Calculated properties

| crystal | case | method | remark | Hf 4f7/2 binding energy shift relative to the substrate peak [eV] | Hf 4f7/2 initial-state shift vs. the substrate line [eV] | screening component of the substrate-referenced hafnium 4f7/2 binding-energy shift [eV] |
|---|---|---|---|---|---|---|
| monoclinic HfO$_{2}$(001) hydroxylated to 7.6 bridged OH groups/nm² | surface Hf atom (bonded to 6 O, and to Cl of the adsorbate; 1.1 Å below the adsorbate-free surface's top heavy atom) beside the adsorbed product of the step O-H* + Si2Cl6 → O-Si(SiCl3)Cl2* + HCl (SiCl3 = trichlorosilyl), at a coverage of 0.95/nm² | r2SCAN ΔSCF on r2SCAN+rVV10 geometries | its lab check passed, but had no case like this; the product may have lower forms; less sure for a transition metal in a compound | -0.11 | -0.23 | 0.12 |